First-principles data

Sn2Si5Ge (space group P3m1)
functional: PBE
energy of formation: 0.14 eV/atom

Li2CuTeS3I (space group Cm)
functional: PBE+D3
remark: doubtful: it includes the strain energy of another functional's geometry
energy of formation: -0.65 eV/atom

WMo2S6 (space group Cm)
functional: PET-OMAD-S+D3(BJ) (machine-learned potential)
energy of formation: -1.07 eV/atom

SrCaSnPbO6 (space group I-4)
functional: SevenNet-l3i5 (machine-learned potential)
energy of formation: -1.92 eV/atom

BaSrPI (space group R3m)
functional: PBEsol
energy of formation: -1.53 eV/atom

Ir4Ni3PdGe3Si5 (space group Pm)
functional: PBE
remark: doubtful: it includes the strain energy of another functional's geometry
energy of formation: -0.49 eV/atom

NbWS2Se2 (space group Cm), sheet, 1 layer
functional: PET-OMat-S (machine-learned potential)
remark: doubtful: it includes the strain energy of another functional's geometry
energy of formation: -0.82 eV/atom

Co2NiSi6 (space group I4/mmm)
functional: PET-OMat-S (machine-learned potential)
energy of formation: -0.44 eV/atom

rock-salt cesium chloride (space group Fm-3m)
functional: MS2
remark: doubtful: it includes the strain energy of another functional's geometry
energy of formation: -2.12 eV/atom
experimental value: CsCl (Pm-3m): formation enthalpy -438 kJ/mol (298 K)

CdZn5S3Se3 (space group Cm)
functional: PBE+D3
remark: doubtful: it includes the strain energy of another functional's geometry
energy of formation: -0.74 eV/atom

ScSbSe2Te (space group R3m)
functional: LDA
energy of formation: -0.85 eV/atom

BiSb3Se4Te2, sheet
functional: PBE
energy of formation: -0.21 eV/atom

Zn2SeTe (space group P2)
functional: PBE+D3(BJ)
remark: doubtful: it includes the strain energy of another functional's geometry
energy of formation: -0.38 eV/atom

Ti2GeSi3 (space group P2/c)
functional: SevenNet-l3i5 (machine-learned potential)
energy of formation: -0.54 eV/atom

Al3In2GaTe3Se3, 2D sheet
functional: PBEsol
energy of formation: -0.44 eV/atom

Na6SbPS8 (space group P-4)
functional: revPBE
remark: doubtful: it includes the strain energy of another functional's geometry
energy of formation: -0.79 eV/atom